Computed values

## Ga₃Cu₅Cr₂ in No. 11
DFT (r2SCAN) results
largest atomic magnetic moment: 3.33 Bohr magnetons
magnetization: 0.00 T
abs((N_↑ − N_↓)/(N_↑ + N_↓)) at EF: 1 %
energy change from FM to the most stable non-FM ordering: -247 meV per magnetic atom